With r2SCAN+D3(BJ), we obtain for a neutral missing tin atom in MgSc2Sn (space group P4/mmm) (32-atom supercell, referenced to the pure elements) a formation enthalpy of 4.0 eV.
With LDA, we obtain for the (010) surface of Bi2InS4Cl (space group C2/m) (5.8 Å film) (remark: doubtful: it includes the strain energy of another functional's geometry) a surface energy per unit area of 0.8 J m⁻².
Calculations on Eu2PtCuAl4 (space group Pm) with SevenNet-l3i5 (machine-learned potential) yield an atomic volume of 21 Å³ per atom.
With HISS, we obtain for AlSiO3(10-10) surface (space group P-31m) (12.3 Å slab) an ionization potential of 7.2 eV.
Calculations on a neutral indium-on-phosphorus antisite defect in In2GaP2As (space group P-3m1) (simulation box of 24 atoms) with PBEsol yield an average DOS within approximately ±0.4 eV of the Fermi level of 0.382 states/eV per atom.
Calculations on LaAu2ZnAl2 (space group P-3m1) with r2SCAN yield an average DOS within approximately ±0.2 eV of the Fermi level of 0.466 states/eV per atom.
With LAK, we obtain for ordered MgTe0.5S0.5 (space group Cm) (remark: doubtful) a hole effective mass mh* harmonically averaged over directions of 0.702 m0.
Calculations on V2W5C2N5 (space group P3m1) with AM05 (remark: doubtful: it includes the strain energy of another functional's geometry) yield a ΔEf of -0.5 eV per atom.